DFT results

Within harmonic transition-state theory on RPBE//rev-vdW-DF2, the reaction CHNH* → HCN* + H* on Al/Sc-terminated Al3Sc(111) is found to have a log10 k_fwd (s⁻¹) at 200 °C of 1.9, a log10 k_fwd (s⁻¹) at 300 °C of 3.9, a log10 k_fwd (s⁻¹) at 400 °C of 5.3 and a 300 °C reverse rate constant per site at unit coverages, log10(k/s⁻¹) of 5.4.

the reaction WHO2Cl* + H* → WO2Cl* + H2* on the W(110) surface was studied in harmonic transition-state theory on RPBE//rev-vdW-DF2 (remark: probably too high; only an estimate, as no saddle converged), where its common logarithm of the rate constant of the forward reaction in s⁻¹ per site, at 200 °C and unit coverages equals -1.1, its common logarithm of the rate constant of the forward reaction in s⁻¹ per site, at 300 °C and unit coverages equals 1.8, its common logarithm of the rate constant of the forward reaction in s⁻¹ per site, at 400 °C and unit coverages equals 3.9 and its 300 °C reverse rate constant per site at unit coverages, log10(k/s⁻¹) equals 4.5.

the reaction Ru(C6H6)(chd)* + O* → Ru(cyclo[CH2CHCHCHCHCH])(C6H6)* + OH* on Ru(0001) (chd: 1,3-cyclohexadiene) was studied in harmonic transition-state theory on optB88-vdW//rev-vdW-DF2 (remark: the same calculation in rev-vdW-DF2 missed its lab check on barriers), where its common logarithm of the rate constant of the forward reaction in s⁻¹ per site, at 200 °C and unit coverages equals -6.2, its common logarithm of the rate constant of the forward reaction in s⁻¹ per site, at 300 °C and unit coverages equals -2.9, its common logarithm of the rate constant of the forward reaction in s⁻¹ per site, at 400 °C and unit coverages equals -0.5 and its 300 °C reverse rate constant per site at unit coverages, log10(k/s⁻¹) equals -17.4.

Within harmonic transition-state theory on rev-vdW-DF2, the reaction Mo(acac)* → Mo* + acac* on Mo(110) (acac: acetylacetonate) (remark: this method missed its lab check on barriers; the barrier may be far too high, as the path may not begin at the reactant's lowest pose) is found to have a log10 k_fwd (s⁻¹) at 200 °C of 6.4, a log10 k_fwd (s⁻¹) at 300 °C of 7.5, a log10 k_fwd (s⁻¹) at 400 °C of 8.2 and a 300 °C reverse rate constant per site at unit coverages, log10(k/s⁻¹) of 5.9.

Within harmonic transition-state theory on optB88-vdW//rev-vdW-DF2, *SiHN(CH3)2 → *N(CH3)2 + *SiH on the Si-terminated (112) facet of tetragonal-phase WSi2 (remark: the same calculation in rev-vdW-DF2 missed its lab check on barriers; the surface itself rearranges) is found to have a log10 k_fwd (s⁻¹) at 200 °C of 12.5, a log10 k_fwd (s⁻¹) at 300 °C of 12.6 and a log10 k_fwd (s⁻¹) at 400 °C of 12.7.

Within harmonic transition-state theory on RPBE//rev-vdW-DF2, the reaction C2H2* → 2 CH* on Si-terminated hexagonal MoSi2(10-11) (remark: a much lower path may exist) is found to have a log10 k_fwd (s⁻¹) at 200 °C of -3.5, a log10 k_fwd (s⁻¹) at 300 °C of -0.5, a log10 k_fwd (s⁻¹) at 400 °C of 1.6, a 300 °C reverse rate constant per site at unit coverages, log10(k/s⁻¹) of 0.9 and a log₁₀ of the surface reaction probability per collision from the gas phase at 300 °C of -0.6.

the F-transfer step from adsorbed Al(CH3)F2 to the Rh(111) surface, Al(CH3)F2* → Al(CH3)F* + F* was studied in harmonic transition-state theory on rev-vdW-DF2 (remark: this method missed its lab check on barriers; the saddle has no imaginary mode on a rigid slab), where its log10 k_fwd (s⁻¹) at 200 °C equals 1.4, its log10 k_fwd (s⁻¹) at 300 °C equals 3.5, its log10 k_fwd (s⁻¹) at 400 °C equals 5.0, its 300 °C reverse rate constant per site at unit coverages, log10(k/s⁻¹) equals 10.2 and its log₁₀ of the surface reaction probability per collision from the gas phase at 300 °C equals -3.3.

splitting of CH3CO* into co-products CH3* and CO* on the (111) face of nickel was studied in harmonic transition-state theory on RPBE//rev-vdW-DF2, where its log10 k_fwd (s⁻¹) at 200 °C equals 3.4, its log10 k_fwd (s⁻¹) at 300 °C equals 5.2, its log10 k_fwd (s⁻¹) at 400 °C equals 6.4 and its 300 °C reverse rate constant per site at unit coverages, log10(k/s⁻¹) equals -1.2.

Within harmonic transition-state theory on RPBE//rev-vdW-DF2, CNH* dissociation into NH* and C* on the Al-terminated RuAl(100) surface is found to have a log10 k_fwd (s⁻¹) at 200 °C of 0.5, a log10 k_fwd (s⁻¹) at 300 °C of 2.7, a log10 k_fwd (s⁻¹) at 400 °C of 4.3 and a 300 °C reverse rate constant per site at unit coverages, log10(k/s⁻¹) of 4.2.

Within harmonic transition-state theory on r²SCAN+rVV10//rev-vdW-DF2, Ta(CH3O)N* + CH3O* formation from Ta(CH3O)2N* on the (10-11) plane of ε-TaN with a terminating N layer (remark: the same calculation in rev-vdW-DF2 missed its lab check on barriers; an earlier saddle may be higher) is found to have a log10 k_fwd (s⁻¹) at 200 °C of 2.9, a log10 k_fwd (s⁻¹) at 300 °C of 4.8, a log10 k_fwd (s⁻¹) at 400 °C of 6.1 and a 300 °C reverse rate constant per site at unit coverages, log10(k/s⁻¹) of 5.7.

splitting of chemisorbed Ti(CH3)2 into adsorbed Ti(CH2)(CH3) and a hydrogen adatom on Si-terminated C54-type TiSi2(111) was studied in harmonic transition-state theory on RPBE//rev-vdW-DF2, where its log10 k_fwd (s⁻¹) at 200 °C equals -0.7, its log10 k_fwd (s⁻¹) at 300 °C equals 1.4, its log10 k_fwd (s⁻¹) at 400 °C equals 2.9 and its 300 °C reverse rate constant per site at unit coverages, log10(k/s⁻¹) equals 3.7.

Within harmonic transition-state theory on RPBE//rev-vdW-DF2, the dissociation step H2(a) → 2 H(a) on Ir(111) bearing an adlayer of 1.2 EtCp per square nanometre (supercell area of 1.61 nm²) (remark: the saddle is mainly another motion than the bond's breaking) is found to have a log10 k_fwd (s⁻¹) at 200 °C of 9.5, a log10 k_fwd (s⁻¹) at 300 °C of 9.9, a log10 k_fwd (s⁻¹) at 400 °C of 10.3, a 300 °C reverse rate constant per site at unit coverages, log10(k/s⁻¹) of 7.9 and a log10 of the reactive sticking probability at 300 °C, assuming no blocking by the layer of -3.0.

scission of SiF2N(CH3)2* into SiFN(CH3)2* and F* on the (100) face of the δ phase of Ni2Si terminated by Ni (axes b < a < c) was studied in harmonic transition-state theory on rev-vdW-DF2 (remark: this method missed its lab check on barriers), where its log10 k_fwd (s⁻¹) at 200 °C equals 1.8, its log10 k_fwd (s⁻¹) at 300 °C equals 3.7, its log10 k_fwd (s⁻¹) at 400 °C equals 5.0 and its 300 °C reverse rate constant per site at unit coverages, log10(k/s⁻¹) equals 9.3.

the reaction NiCp2* → Ni(cyclo[CCHCHCHCH])(Cp)* + H* on Ni/Si-terminated NiSi(111) precovered with 2.6 H per nm² (supercell area of 1.54 nm²) was studied in harmonic transition-state theory on optB88-vdW//rev-vdW-DF2 (remark: the same calculation in rev-vdW-DF2 missed its lab check on clean surfaces' barriers; may be too fast, as any rise to the separated fragments isn't counted), where its log10 k_fwd (s⁻¹) at 200 °C equals 4.8, its log10 k_fwd (s⁻¹) at 300 °C equals 6.4 and its log10 k_fwd (s⁻¹) at 400 °C equals 7.6.

Within harmonic transition-state theory on r²SCAN+rVV10//rev-vdW-DF2, the reaction tmeda* → CH3N(CH3)CH2CHN(CH3)CH3* + H* on Si-terminated NiSi2(111) (tmeda: tetramethylethylenediamine) (remark: the same calculation in rev-vdW-DF2 missed its lab check on barriers; the barrier may be too low, as DFT didn't follow the whole path) is found to have a log10 k_fwd (s⁻¹) at 200 °C of -0.6, a log10 k_fwd (s⁻¹) at 300 °C of 2.1, a log10 k_fwd (s⁻¹) at 400 °C of 4.0, a 300 °C reverse rate constant per site at unit coverages, log10(k/s⁻¹) of 1.6 and a log₁₀ of the surface reaction probability per collision from the gas phase at 300 °C of -2.7.

Within harmonic transition-state theory on optB88-vdW//rev-vdW-DF2, TaI5(a) → TaI4(a) + I(a) on the Si-terminated (10-12) face of TaSi2 (remark: the same calculation in rev-vdW-DF2 missed its lab check on barriers; the saddle has no imaginary mode on a rigid slab; the saddle is mainly another motion than the bond's breaking; further bonds break past the saddle) is found to have a log10 k_fwd (s⁻¹) at 200 °C of 11.4, a log10 k_fwd (s⁻¹) at 300 °C of 11.6, a log10 k_fwd (s⁻¹) at 400 °C of 11.8 and a log₁₀ of the surface reaction probability per collision from the gas phase at 300 °C of 0.0.

BHN(C(CH3)(NCH(CH3)2))(CH(CH3)2)* → iPr-amd* + BH* on Cu(111) (iPr-amd: N,N'-diisopropylacetamidinate) was studied in harmonic transition-state theory on r²SCAN+rVV10//rev-vdW-DF2 (remark: the same calculation in rev-vdW-DF2 missed its lab check on barriers), where its log10 k_fwd (s⁻¹) at 200 °C equals -0.7, its log10 k_fwd (s⁻¹) at 300 °C equals 1.6, its log10 k_fwd (s⁻¹) at 400 °C equals 3.3 and its 300 °C reverse rate constant per site at unit coverages, log10(k/s⁻¹) equals 8.6.

the reaction SiF3CH3* → CH3* + SiF3* on Si-terminated CoSi2(111) was studied in harmonic transition-state theory on optB88-vdW//rev-vdW-DF2 (remark: the same calculation in rev-vdW-DF2 missed its lab check on barriers), where its log10 k_fwd (s⁻¹) at 200 °C equals -11.0, its log10 k_fwd (s⁻¹) at 300 °C equals -7.1, its log10 k_fwd (s⁻¹) at 400 °C equals -4.4, its 300 °C reverse rate constant per site at unit coverages, log10(k/s⁻¹) equals -9.6 and its log₁₀ of the surface reaction probability per collision from the gas phase at 300 °C equals -19.7.

Within harmonic transition-state theory on optB88-vdW//rev-vdW-DF2, the surface reaction Ti(NH)I4(ads) → Ti(HI)NI3(ads) on TiN(100) with N/Ti termination (remark: the same calculation in rev-vdW-DF2 missed its lab check on barriers; a much lower path may exist; only an estimate, as no saddle converged) is found to have a log10 k_fwd (s⁻¹) at 200 °C of -30.6, a log10 k_fwd (s⁻¹) at 300 °C of -22.9, a log10 k_fwd (s⁻¹) at 400 °C of -17.5 and a base-10 logarithm of the reverse reaction rate constant in s⁻¹ at 300 °C of -13.3.

Within harmonic transition-state theory on RPBE//rev-vdW-DF2, the reaction CN* → C* + N* on Si-terminated PtSi(011) (axes b < a < c) (remark: the surface itself rearranges; a much lower path may exist) is found to have a log10 k_fwd (s⁻¹) at 200 °C of -30.7, a log10 k_fwd (s⁻¹) at 300 °C of -23.4, a log10 k_fwd (s⁻¹) at 400 °C of -18.2 and a 300 °C reverse rate constant per site at unit coverages, log10(k/s⁻¹) of 2.8.

Within harmonic transition-state theory on RPBE//rev-vdW-DF2, the reaction Ni(iPr-dad)2* → Ni(CH3CH(CH3)NCHCHNC(CH3)CH3)(iPr-dad)* + H* on Al/Ni-terminated NiAl(110) (iPr-dad: 1,4-diisopropyl-1,4-diazabutadiene) (remark: the reactant is unbound in this method, so this means little) is found to have a log10 k_fwd (s⁻¹) at 200 °C of 3.2, a log10 k_fwd (s⁻¹) at 300 °C of 4.8 and a log10 k_fwd (s⁻¹) at 400 °C of 5.9.

Within harmonic transition-state theory on r²SCAN+rVV10//rev-vdW-DF2, HCHO* dissociation to CH2* + O* on the RhAl(110) surface exposing both Al and Rh (remark: the same calculation in rev-vdW-DF2 missed its lab check on barriers) is found to have a log10 k_fwd (s⁻¹) at 200 °C of 8.3, a log10 k_fwd (s⁻¹) at 300 °C of 9.1, a log10 k_fwd (s⁻¹) at 400 °C of 9.7, a 300 °C reverse rate constant per site at unit coverages, log10(k/s⁻¹) of 4.2 and a log₁₀ of the surface reaction probability per collision from the gas phase at 300 °C of 0.0.

CH3CH(CH)NC(CH3)NCH(CH3)CH3(a) → CH3CH(CH3)NC(CH3)N(a) + CH3CHCH(a), CoAl(110), Al/Co termination was studied in harmonic transition-state theory on RPBE//rev-vdW-DF2 (remark: the program warned about an electronic state), where its log10 k_fwd (s⁻¹) at 200 °C equals 5.9, its log10 k_fwd (s⁻¹) at 300 °C equals 7.3, its log10 k_fwd (s⁻¹) at 400 °C equals 8.2 and its 300 °C reverse rate constant per site at unit coverages, log10(k/s⁻¹) equals -4.3.

CH2CHCC* dissociation to CHCHCC* + H* on the IrAl(110) surface exposing both Al and Ir was studied in harmonic transition-state theory on optB88-vdW//rev-vdW-DF2 (remark: the same calculation in rev-vdW-DF2 missed its lab check on barriers), where its log10 k_fwd (s⁻¹) at 200 °C equals 9.6, its log10 k_fwd (s⁻¹) at 300 °C equals 10.3, its log10 k_fwd (s⁻¹) at 400 °C equals 10.8 and its 300 °C reverse rate constant per site at unit coverages, log10(k/s⁻¹) equals 5.6.

AlH(CH3)Br(a) → AlH(CH3)(a) + Br(a) on the Al-terminated (110) face of Al3Ta was studied in harmonic transition-state theory on r²SCAN+rVV10//rev-vdW-DF2 (remark: the same calculation in rev-vdW-DF2 missed its lab check on barriers; no saddle was found on the path), where its log10 k_fwd (s⁻¹) at 200 °C equals 8.9, its log10 k_fwd (s⁻¹) at 300 °C equals 9.8, its log10 k_fwd (s⁻¹) at 400 °C equals 10.4, its 300 °C reverse rate constant per site at unit coverages, log10(k/s⁻¹) equals 13.1 and its log₁₀ of the surface reaction probability per collision from the gas phase at 300 °C equals 0.0.

the reaction Al(CH3)I* → Al(CH3)* + I* on Al-terminated θ-CuAl2(001) was studied in harmonic transition-state theory on RPBE//rev-vdW-DF2, where its log10 k_fwd (s⁻¹) at 200 °C equals 10.4, its log10 k_fwd (s⁻¹) at 300 °C equals 10.8, its log10 k_fwd (s⁻¹) at 400 °C equals 11.2 and its 300 °C reverse rate constant per site at unit coverages, log10(k/s⁻¹) equals 12.1.

the reaction CH3CHCH* → CH2CHCH* + H* on Hf/N-terminated HfN(100) was studied in harmonic transition-state theory on rev-vdW-DF2 (remark: this method missed its lab check on barriers; the program warned about an electronic state), where its log10 k_fwd (s⁻¹) at 200 °C equals 0.7, its log10 k_fwd (s⁻¹) at 300 °C equals 2.6, its log10 k_fwd (s⁻¹) at 400 °C equals 4.0 and its 300 °C reverse rate constant per site at unit coverages, log10(k/s⁻¹) equals 0.9.

the reaction Zr(Cp)* → Zr* + (Cp)* on Si-terminated ZrSi2(021) (axes c < a < b) was studied in harmonic transition-state theory on RPBE//rev-vdW-DF2 (remark: the saddle has no imaginary mode on a rigid slab; the surface itself rearranges; DFT didn't follow the whole path), where its log10 k_fwd (s⁻¹) at 200 °C equals -22.3, its log10 k_fwd (s⁻¹) at 300 °C equals -16.3, its log10 k_fwd (s⁻¹) at 400 °C equals -12.1 and its 300 °C reverse rate constant per site at unit coverages, log10(k/s⁻¹) equals 2.8.